Computed values

GW (G0W0@PBE) run on ScGa4YN6 [P3m1, trigonal] finished: calculated minimum direct band gap = 2.947 eV
LDA run on Al2S2Te [I41md, tetragonal] finished: calculated minimum direct band gap = 2.515 eV